{"compound": "3C-carborundum", "space_group": "F-43m", "system": "Ca at the Si position, net charge -1, 1 unpaired e⁻, 1E20 defects/cc, free-carrier scattering omitted", "method": "HSE06 (partly with r2SCAN force constants) + T-matrix and Boltzmann transport", "remark": "the same calculation in r2SCAN missed its lab check on dopants that give free carriers; leaves out scattering by the defect's spin or reorientation; may not be converged in the phonon mesh; from a small supercell, whose images affect the defect strongly", "lattice thermal conductivity at 300 K (with only the defect's mass change) [W/(m K)]": 451}